CoAg$_4$ [Ibam], +0.75% strain applied along the [100] axis
functional: DFT-HSE06
density of states within about 0.2 eV of the Fermi level: 0.266 states/eV per atom
spin polarisation near the Fermi level: -7.50 %
largest spin moment on one atom: 2.176 μB